First-principles data

Task: estimate the rev-vdW-DF2 result for TaCl adsorbed on an aluminum-terminated Al3Ta(110) slab precovered with 2.9 iodine atoms per nm² (simulation cell of 1.4 nm² in the surface plane) (remark: an adsorbed state may be short-lived).
Answer: Bader charge on the adsorbate (net) -0.01 e, work function shift upon adsorption -0.02 eV and highest adsorbate normal-mode frequency (harmonic approximation) 309 1/cm

Task: estimate the CCSD(T)//ωB97X-D3(BJ) result for the gas-phase DEA reaction TaF4(NCO) + e⁻ → TaF3(NCO)⁻ + F (remark: not checked against measurements).
Answer: thermochemical threshold at 0 K 3.84 eV